Computed values

- vanadium on Mo's site beside O on Se's site in free-standing monolayer 2H-MoSe2: dielectric-dependent range-separated hybrid r2SCAN (remark: such values missed their lab check) acceptor ionization energy (0/-1) 1.01 eV, E_CBM - E(0/-1) 1.43 eV, charge-state transition energy E(0/-1) on the absolute vacuum scale -4.98 eV
- Y- and V-codoped o-Hf0.5Zr0.5O2 (Pca2₁), Y at 9.38% and V at 9.38% of the cation sublattice, 0 GPa, Hf13Zr13Y3V3O64 quasirandom supercell, single configuration: r2SCAN+rVV10 (remark: the polar phase is strongly distorted) cell volume per cation 34.12 Å³, mean displacement of the anions along the polar axis from the cubic fluorite positions 0.185 angstrom